formula	functional	remark	BDE at 298 K [kJ/mol]	ΔrS(298 K, 1 bar) [J/(mol K)]
the gas-phase reaction WOF4(OMe2) → WOF4 + Me2O	PBE0-D3(BJ)	this method missed its lab check	77.2	152